## MgPd(110)/SrSiO$_{3}$(100) interface, fit 3
r²SCAN+rVV10 results
minimum distance across the interface d$_{min}$: 2.00 Å
interface dipole: 1.92 eV